DFT results

AgCuMgSiTe$_4$ in #7 was studied in r²SCAN+rVV10, where its Young's modulus E equals 46 GPa.
Mg$_{10}$Hg$_2$B$_{18}$O$_{39}$ in #8 was studied in r2SCAN meta-GGA, where its Young's modulus E equals 218 GPa.
BiMg$_3$Al$_5$Te$_9$ in #1 was studied in r²SCAN+rVV10, where its Young's modulus E equals 42 GPa.
Within r²SCAN+rVV10, Ga2Al2Ge4TeSe3 in R3m is found to have a Young's modulus E of 56 GPa.
Within r2SCAN meta-GGA, FeSi$_{22}$O$_{44}$(PO$_4$) in #1 is found to have a Young's modulus E of 91 GPa.
Within r²SCAN+rVV10, ZnInAsTe in Pmn21 is found to have a Young's modulus E of 67 GPa.
Within r2SCAN meta-GGA, Li$_4$Sc$_3$Zr$_7$Ir$_8$Cu$_3$Sn$_6$Sb$_4$ in #6 is found to have a Young's modulus E of 175 GPa.
MgRu$_4$Os$_2$Al$_2$Si$_7$ in #2 was studied in r2SCAN meta-GGA, where its Young's modulus E equals 306 GPa.
Cs$_8$Hf$_2$Zr$_2$Ti$_{11}$GeO$_{35}$Te in #1 was studied in r2SCAN meta-GGA, where its Young's modulus E equals 66 GPa.